First-principles data

| Formula | Space group | Case | Functional | Remark | Result |
|---|---|---|---|---|---|
| PtSnTe2Cl2 | R-3m, #166 | - | r2SCAN+rVV10 | - | mean atomic volume 29 Å3/atom |
| KBaNb2O5F | P4/mmm | - | DFT (r2SCAN) | - | mean atomic volume 14 Å3/atom |
| molybdenum digermanide | P6222, #180 | temperature: 300 | Boltzmann equation in PET-MAD, on a structure that the potential relaxed and DFT didn't | without scattering by electrons | phononic thermal conductivity κ_ph parallel to the crystallographic b axis at 300 K from the BTE with a machine learning potential (MLP) 4.87 W m-1 K-1; c-axis κ_lat at 300 K from Boltzmann transport with a machine-learned force field 9.65 W m-1 K-1 |
| Cd2Te3O8 | P1, #1 | - | DFT (r2SCAN) | - | modulus of rigidity 17 GPa; E-modulus 43 GPa |
| SrPt2AuO6 | Cmmm, #65 | - | DFT (r2SCAN) | - | modulus of rigidity 46 GPa; E-modulus 128 GPa |
| TlBiS4 | P4/nbm | temperature: 900, bands: hse06, carriers: electrons, doping: 19 | strained cells' levels (r2SCAN, without spin-orbit coupling) | - | deformation potential constant E_1 for electrons 2.8 eV |
| Ti2W3Mo5Re4 | P4/mmm, #123 | - | DFT (PBEsol) | - | computed bandgap energy 0.0 eV |
| YSbO3 | R-3, #148 | - | hybrid DFT (HSE06) | - | computed bandgap energy 4.4 eV |